Computed values

| compound | space group | functional | result |
|---|---|---|---|
| MgZnTh$_2$N$_4$ | Pmc2$_1$ | HSE06 hybrid DFT | calculated direct gap E$_g$^dir 1.52 eV |
| LiAgTa$_2$O$_6$ | R3 | HSE06 hybrid DFT | calculated direct gap E$_g$^dir 3.90 eV; calculated electronic band gap E$_g$ with SOC included 3.81 eV |